Simulation summary

crystal; system; theory; remark; result
a-SiO₂ surface at a coverage of 4.1 OH/nm²; "band of the N-C stretch of CH2 bonded to C and N (mixed with the N-C stretch of CH3 bonded to N; one mode per cell) at the reacting site after the step (O)2Hf(NEtMe)2* + H2O → (O)2Hf(NEtMe)(OH)* + HNEtMe (earlier: Hf(NEtMe)4 binds at O-H and loses NEtMe as HNEtMe, then the grafted group loses NEtMe as HNEtMe to another O-H), cell area 1.5 nm²"; r2SCAN+rVV10; "one small patch, and a learned potential made the glass; the product may have lower forms"; "mean internuclear distance r of the bonds taking part in the stretch 1.464 angstrom; Cartesian force constant of the bonded pair projected onto the bond axis 17.8 eV/Å²; fraction of the band's vibrational character from the assigned motion 33 %"
otherwise H-covered Si(001)-2×1; band of the Si-B stretch of BH2 bonded to Ge and Si (one mode per cell) at the reacting site after the step BH3(g) → BH2* + H* (at the two atoms of one dimer (bare Si and bare Ge)), 2.4 nm² cell; r2SCAN+rVV10; "other bonds also changed, which the equation doesn't show; the product may have lower forms"; "mean internuclear distance r of the bonds taking part in the stretch 2.082 angstrom; Cartesian force constant of the bonded pair projected onto the bond axis 5.3 eV/Å²"